Simulation summary

Calculations on hexagonal ScHf in P-6m2 with r2SCAN with the RPA's correction yield an average vacancy-set energy with RPA correction of 2.48 eV. Calculations on orthorhombic MoPt₂ in Immm with r2SCAN with the RPA's correction yield an average vacancy-set energy with RPA correction of 2.27 eV. With r2SCAN with the RPA's correction, we obtain for tetragonal MgCoSi in P4/nmm an average vacancy-set energy with RPA correction of 1.66 eV. Calculations on tetragonal ScAg₃ in I4/mmm with r2SCAN with the RPA's correction yield an average vacancy-set energy with RPA correction of 1.27 eV.